We ran r2SCAN on orthorhombic Pd5CuHg3 intermetallic in Cmmm, no. 65 and found that its net magnetic moment is 0.00 μB/atom.
We ran HSE06 on monoclinic KNa5V2O2S6 in P21/m, no. 11 and found that its net magnetic moment is 0.00 μB/atom.
We ran r²SCAN+rVV10 on CsFeAlH6 in P-3m1 and found that its net magnetic moment is 0.00 μB/atom.
When Zr3Co in Pnma is calculated with r2SCAN, the net magnetic moment is 0.00 μB/atom.
We ran r2SCAN on CoAl4 in Cmmm and found that its net magnetic moment is 0.00 μB/atom.
We ran HSE06+D3 on TlP in F-43m and found that its net magnetic moment is 0.00 μB/atom.
When hexagonal scandium magnesium aluminum boride (ScMg3Al4B16) in P6/mmm, no. 191 is calculated with r2SCAN, the net magnetic moment is 0.00 μB/atom.
We ran r2SCAN on monoclinic zinc cobaltite (ZnCo2O4) in P2/m, no. 10 and found that its net magnetic moment is 0.00 μB/atom.
When monoclinic rubidium barium tin telluride (Rb2BaSnTe4) in P21/c, no. 14 is calculated with r²SCAN+rVV10, the net magnetic moment is 0.00 μB/atom.
When cubic ordered Ga0.25Al0.75Sb in P-43m, no. 215 is calculated with r²SCAN+rVV10, the net magnetic moment is 0.00 μB/atom.
When fluorite-type lead dioxide is calculated with HSE06, the net magnetic moment is 0.00 μB/atom.
When trigonal titanium tin carbide (Ti6Sn2C) in P-3m1, no. 164 is calculated with r2SCAN (remark: the magnetic order is undecided), the net magnetic moment is 0.00 μB/atom.